According to DFT-PBEsol, delafossite PtCoO2 (ε_[1-100] = -3%, uniaxial) has a density of states within about 0.2 eV of the Fermi level of 0.197 states/eV per atom, a mean Fermi velocity of 5.769 10⁵ m/s, an energy relative to the unstrained cell of 8.131 meV/atom and a uniaxial stress, positive in tension of -8.834 GPa.

According to SOGGA, Ru2PdNi3GeSi2 in Ama2, #40 (remark: doubtful: it includes the strain energy of another functional's geometry) has an energy relative to the Amm2 order with 67% unlike pairs of -1.359 meV/atom.

According to hybrid DFT (HSE06), Ta2Se3 in P21/m, #11 ((100) in-plane biaxial strain of +1.5%, no out-of-plane cell relaxation) has a density of states within about 0.2 eV of the Fermi level of 0.283 states/eV per atom, an energy relative to the unstrained cell of 4.809 meV/atom and a mean in-plane stress, positive in tension of 2.580 GPa.

At the r2SCAN+rVV10 level, V2Re2STe7 in P3m1, #156 shows a net moment of 0.32 μB per atom.

According to DFT-PBEsol, PrMnTiSn2 in I-4m2, #119 (remark: doubtful) has a density of 7.305 g/cm³, a mean distance to the nearest neighbour of 2.817 Å, a lattice constant a of 4.167 Å, a lattice constant c of 12.60 Å and a mean distance from the Pr site to its 16 nearest neighbours of 3.525 Å.

According to r2SCAN+D4, Li4CdN2 in C2/m, #12 has an onset of strong absorption (10 per μm) of 2.258 eV, a reflectance at 589 nm of 28.14 %, a refractive index at 589 nm of 3.241, an extinction coefficient at 589 nm of 0.234, a refractive index at 193 nm of 1.378 and an extinction coefficient at 193 nm of 1.111.

According to SCAN+rVV10, ScTiPbN in P-3m1, #164 has a volume of 16.1 Å³ per atom.

At the DFT (r2SCAN) level, Mg4Pd3Cu in R-3m shows an elastic constant C33 of 174.2 GPa, an elastic constant C44 of 27.23 GPa, a Poisson's ratio (Hill average) of 0.355, a longitudinal speed of sound in a polycrystal of 4.641 km/s, a transverse speed of sound in a polycrystal of 2.203 km/s and an elastic Debye temperature of 295.1 K.